Relaxed structures from a DFT study of C on La's site in La2O3 (P-3m1); at a 4-fold site of O, 4-fold site of O and a 4-fold site of O

They can include metastable forms, forms that only their symmetry keeps from distorting, and reference structures, such as a clean host or a free molecule. Many lattices were held, and may come from another functional. Learned potentials proposed many of the starting structures, and made any amorphous part.

A supercell with the defect (1 C, 27 La and 42 O atoms, charge +1), relaxed in r2SCAN:
70
Lattice="9.8381 -3.408 0 1.9676 -10.224 -6.127 -1.9676 10.224 -6.127" pbc="T T T"
La 5.905 -1.195 -10.754
La 1.924 -1.118 -10.775
La 0.034 2.307 -10.764
La 7.835 -4.588 -10.741
O 5.982 1.157 -10.153
O 3.884 -2.258 -10.088
O 7.952 -2.287 -10.089
O 1.961 1.148 -10.141
O 9.848 -5.722 -10.022
O 5.936 -1.158 -8.377
O 7.713 -4.618 -8.318
O 3.994 -4.505 -8.323
O 3.938 2.257 -8.267
O 7.884 2.359 -8.322
O 9.857 -8.007 -8.236
O 1.932 -1.098 -8.198
O 0.004 2.328 -8.211
La 5.778 -5.843 -7.66
La 9.747 -5.69 -7.665
La 7.864 -2.344 -7.701
La 3.964 -2.222 -7.679
La 5.957 1.113 -7.7
La 1.953 1.173 -7.666
La 3.884 4.595 -7.702
La 0.05 4.668 -7.681
La 2.06 -5.641 -7.604
La 7.928 -9.207 -7.549
O 10.077 -10.352 -6.325
O 7.626 -6.994 -6.335
O 1.948 3.762 -6.259
O -0.008 7.141 -6.332
O 9.537 -3.557 -6.247
O 4.245 -0.089 -6.188
O 6.21 -10.364 -6.084
O 3.885 -6.467 -6.063
O 1.988 -3.433 -6.146
O 5.946 3.392 -6.12
O 7.615 6.566 -6.065
O 3.946 6.776 -6.062
O 5.904 -3.291 -5.978
O 7.817 0.094 -6.039
O 1.932 1.169 -5.063
La 1.94 -1.11 -4.863
La 3.958 2.228 -4.858
La -0.028 2.354 -4.866
La 5.915 -7.975 -4.653
La 9.897 -7.892 -4.581
La 3.961 -4.464 -4.633
La 7.843 -4.449 -4.635
La 5.909 -1.117 -4.606
La 2.023 5.672 -4.623
La 7.804 2.237 -4.536
O 5.916 -5.701 -3.986
O 9.903 -5.609 -3.97
O 1.95 -5.651 -3.936
O 8.033 -2.18 -3.896
O 3.792 -2.076 -3.884
O 3.868 4.34 -3.915
O 0.005 4.507 -3.926
O 5.788 1.218 -3.793
O 1.897 -0.132 -2.333
C 1.908 1.168 -2.3
O 0.781 1.827 -2.3
O 3.034 1.814 -2.313
O 7.841 -4.52 -2.228
O 3.959 -4.389 -2.232
O 6.005 -1.224 -2.16
La 9.795 -5.598 -1.492
La 8.012 -2.329 -1.495
La 3.944 -2.116 -1.51

A supercell with the defect (1 C, 27 La and 42 O atoms, charge +1), relaxed in HSE06:
70
Lattice="9.8381 -3.408 0 1.9676 -10.224 -6.127 -1.9676 10.224 -6.127" pbc="T T T"
La 1.913 -1.128 -10.773
La 0.029 2.315 -10.754
La 7.831 -4.59 -10.739
La 5.898 -1.21 -10.74
O 1.962 1.15 -10.167
O 7.961 -2.287 -10.086
O 3.875 -2.247 -10.078
O 5.992 1.153 -10.145
O 9.849 -5.726 -10.021
O 5.942 -1.169 -8.372
O 7.707 -4.62 -8.329
O 4.005 -4.485 -8.322
O 3.939 2.255 -8.262
O 7.89 2.346 -8.309
O 9.854 -7.998 -8.227
O 1.928 -1.093 -8.189
O 0.006 2.326 -8.198
La 5.771 -5.85 -7.669
La 9.741 -5.684 -7.675
La 7.869 -2.359 -7.708
La 3.963 -2.21 -7.683
La 5.958 1.102 -7.696
La 1.958 1.173 -7.681
La 3.873 4.595 -7.709
La 0.064 4.669 -7.688
La 2.065 -5.612 -7.596
La 7.95 -9.227 -7.539
O 7.567 -7.037 -6.361
O -0.005 7.223 -6.372
O 10.122 -10.371 -6.342
O 1.934 3.804 -6.258
O 9.503 -3.597 -6.247
O 4.28 -0.082 -6.19
O 6.261 -10.38 -6.103
O 3.877 -6.426 -6.082
O 1.982 -3.426 -6.133
O 5.943 3.374 -6.107
O 7.594 6.535 -6.079
O 7.823 0.102 -6.012
O 3.934 6.763 -6.024
O 5.914 -3.28 -5.946
O 1.922 1.169 -5.13
La 1.923 -1.113 -4.851
La -0.031 2.377 -4.862
La 3.959 2.216 -4.848
La 5.934 -7.975 -4.642
La 3.969 -4.459 -4.631
La 7.836 -4.431 -4.617
La 5.91 -1.121 -4.6
La 2.039 5.671 -4.606
La 9.907 -7.89 -4.545
La 7.786 2.225 -4.508
O 5.914 -5.708 -3.983
O 9.895 -5.616 -3.955
O 1.954 -5.654 -3.925
O 8.048 -2.177 -3.897
O 3.784 -2.067 -3.888
O 3.865 4.328 -3.916
O 0.004 4.521 -3.92
O 5.782 1.215 -3.775
O 1.88 -0.113 -2.37
C 1.887 1.178 -2.332
O 0.765 1.832 -2.326
O 3.003 1.827 -2.349
O 7.821 -4.518 -2.223
O 3.964 -4.388 -2.241
O 6.019 -1.241 -2.167
La 9.771 -5.61 -1.478
La 8.024 -2.33 -1.506
La 3.951 -2.113 -1.521

A supercell with the defect (1 C, 27 La and 42 O atoms, charge +1), relaxed in PBEsol:
70
Lattice="9.8381 -3.408 0 1.9676 -10.224 -6.127 -1.9676 10.224 -6.127" pbc="T T T"
La 1.907 -1.131 -10.766
La 7.826 -4.591 -10.742
La 5.896 -1.214 -10.736
La 0.027 2.321 -10.744
O 1.959 1.152 -10.161
O 7.959 -2.289 -10.083
O 3.873 -2.247 -10.073
O 5.994 1.15 -10.136
O 9.841 -5.723 -10.018
O 5.94 -1.172 -8.369
O 7.703 -4.623 -8.33
O 4.01 -4.488 -8.327
O 3.942 2.252 -8.271
O 7.891 2.345 -8.312
O 9.867 -7.993 -8.232
O 1.926 -1.094 -8.203
O 0.002 2.331 -8.21
La 5.771 -5.866 -7.675
La 9.739 -5.68 -7.672
La 7.869 -2.364 -7.705
La 3.959 -2.212 -7.68
La 5.958 1.1 -7.692
La 1.955 1.174 -7.68
La 3.875 4.589 -7.707
La 0.07 4.673 -7.685
La 2.071 -5.615 -7.6
La 7.98 -9.236 -7.526
O 7.564 -7.043 -6.365
O -0.002 7.234 -6.381
O 10.114 -10.359 -6.347
O 9.501 -3.596 -6.263
O 1.937 3.796 -6.27
O 4.273 -0.081 -6.189
O 6.272 -10.383 -6.105
O 3.87 -6.418 -6.085
O 1.993 -3.417 -6.126
O 5.939 3.362 -6.103
O 7.591 6.529 -6.079
O 7.819 0.103 -6.001
O 3.922 6.758 -6.01
O 5.912 -3.277 -5.932
O 1.917 1.169 -5.132
La -0.038 2.382 -4.869
La 1.928 -1.115 -4.849
La 3.962 2.211 -4.849
La 5.94 -7.979 -4.637
La 3.974 -4.454 -4.633
La 7.833 -4.433 -4.621
La 5.913 -1.123 -4.598
La 2.043 5.672 -4.609
La 9.909 -7.888 -4.545
La 7.783 2.224 -4.508
O 5.915 -5.711 -3.979
O 9.891 -5.617 -3.958
O 1.959 -5.647 -3.921
O 8.044 -2.183 -3.904
O 3.791 -2.067 -3.881
O 3.868 4.33 -3.923
O 0.007 4.525 -3.926
O 5.787 1.208 -3.767
O 1.864 -0.106 -2.397
C 1.86 1.195 -2.358
O 2.977 1.863 -2.379
O 0.719 1.845 -2.334
O 7.823 -4.516 -2.225
O 3.968 -4.388 -2.24
O 6.031 -1.247 -2.165
La 9.775 -5.612 -1.481
La 8.043 -2.328 -1.513
La 3.962 -2.118 -1.512

A supercell with the defect (1 C, 27 La and 42 O atoms, charge +1), relaxed in RPBE:
70
Lattice="9.8381 -3.408 0 1.9676 -10.224 -6.127 -1.9676 10.224 -6.127" pbc="T T T"
La 5.903 -1.202 -10.758
La 1.92 -1.118 -10.786
La 7.83 -4.589 -10.746
O 1.961 1.149 -10.16
O 5.987 1.155 -10.163
O 3.878 -2.255 -10.091
O 7.957 -2.285 -10.097
O 9.848 -5.726 -10.029
O 5.939 -1.161 -8.381
O 7.708 -4.616 -8.323
O 3.999 -4.496 -8.317
O 3.939 2.255 -8.275
O 7.883 2.358 -8.319
O 9.858 -8.005 -8.232
O 1.93 -1.093 -8.201
O 0.005 2.331 -8.212
La 5.779 -5.846 -7.657
La 9.744 -5.688 -7.669
La 7.868 -2.345 -7.705
La 3.962 -2.215 -7.681
La 5.956 1.111 -7.703
La 1.954 1.175 -7.677
La 3.88 4.594 -7.705
La 0.054 4.673 -7.683
La 2.062 -5.639 -7.603
La 7.932 -9.21 -7.546
O 10.094 -10.359 -6.334
O 7.618 -6.998 -6.346
O 9.525 -3.567 -6.251
O 1.945 3.777 -6.264
O -0.009 7.154 -6.345
O 4.258 -0.086 -6.193
O 6.209 -10.365 -6.09
O 3.883 -6.466 -6.066
O 1.984 -3.421 -6.14
O 5.937 3.38 -6.115
O 7.619 6.561 -6.07
O 5.908 -3.285 -5.965
O 7.823 0.096 -6.034
O 3.944 6.761 -6.04
O 1.93 1.171 -5.075
La 1.933 -1.113 -4.861
La 3.965 2.224 -4.856
La -0.029 2.363 -4.866
La 5.918 -7.978 -4.662
La 2.003 -7.912 -4.646
La 9.898 -7.887 -4.58
La 3.964 -4.459 -4.639
La 7.84 -4.444 -4.634
La 5.912 -1.12 -4.606
La 2.029 5.674 -4.622
La 7.802 2.233 -4.535
O 5.917 -5.704 -3.993
O 9.9 -5.608 -3.965
O 1.95 -5.648 -3.94
O 8.043 -2.176 -3.892
O 3.788 -2.068 -3.886
O 3.866 4.329 -3.91
O 0.007 4.51 -3.924
O 5.788 1.215 -3.786
O 1.893 -0.145 -2.308
C 1.91 1.166 -2.273
O 0.776 1.836 -2.272
O 3.048 1.81 -2.282
O 7.835 -4.521 -2.224
O 3.962 -4.382 -2.239
O 6.008 -1.233 -2.154
La 9.793 -5.599 -1.487
La 8.023 -2.327 -1.494
La 3.936 -2.108 -1.513
